DFT results

EuRu4P12 (Im-3) / PBE+U / net moment 0.4 μB/atom; vs experiment: saturation moment per atom 0.35 μB (filled skutterudite, single crystal, 2 K, near saturation at 0.3 T)
rhombohedral CoNi2Cu (R3m) / DFT-PBE / net moment 0.7 μB/atom
orthorhombic Ag4Mn2O5 (Fddd) / PBE+U / net moment 0.0 μB/atom
orthorhombic Pb2MnO4 (Fmmm) / DFT-PBEsol / net moment 0.0 μB/atom